Calculated properties

| formula | symmetry | theory | low-frequency dielectric constant |
|---|---|---|---|
| AgAu4I5 | C2221, orthorhombic | HSEsol | 6.2 |
| LuPO4 | Cmcm, orthorhombic | DFT-r2SCAN | 9.5 |
| AgPa3N4S2 | P-3m1, trigonal | DFT-HSE06 | 29.8 |
| LiGaAl3P3Se2 | Cmc21, orthorhombic | r²SCANh | 8.4 |